MS2 predicts that Al₈Cu₃Ir (space group C222) has an average DOS within approximately ±0.4 eV of the Fermi level of 0.363 states/eV per atom.